First-principles data

Task: estimate the r²SCAN result for Ti2Si3 (space group P63/mmc).
Answer: DOS within ~0.4 eV of EF 0.489 states/eV per atom

Task: estimate the rev-vdW-DF2 result for the (010) surface of Rh2AgZn3 (space group Cmmm) (12.7 Å slab).
Answer: DOS within ~0.2 eV of EF 0.327 states/eV per atom

Task: estimate the SevenNet-l3i5 (machine-learned potential) result for Pd8Sn (space group I4/mmm).
Answer: elastic stiffness coefficient c44 61.64 GPa, Poisson's ratio (Hill) 0.376, polycrystalline longitudinal sound velocity 4.374 km s⁻¹, transverse acoustic velocity vT in polycrystalline form 1.948 km s⁻¹ and Debye temperature from elastic constants 259.5 K

Task: estimate the WC result for the (11-20) surface of Na2Nb2Se3S (space group P3m1) (5.2 Å slab).
Answer: CBM depth below vacuum 4.07 eV

Q: What does r²SCAN give for Nb4Mo3Rh (space group Pmmm)?
A: The a-axis length is 3.219 Å, the lattice constant b is 4.549 Å and the cell length c is 9.010 Å.

Q: What does r²SCAN give for the (101) surface of Ti4Ru5Ge (space group P4/mmm) (9.0 Å slab)?
A: The surface energy is 2.92 J/m^2.

Q: What does r²SCAN give for the (010) surface of WAlO4 (space group P21/c) (9.0 Å slab)?
A: The mean nearest-neighbour distance is 1.843 Å, the film thickness (nucleus to nucleus) is 8.792 Å and the minimum nearest-neighbour distance is 1.798 Å.

Q: What does GGA-PBEsol give for a Zr_V center in HfV2O7 (space group Pa-3) (1 out of 8)?
A: The total spin moment ms of the cell is 1 μB and the largest atomic spin magnetic moment is 0.099 μB.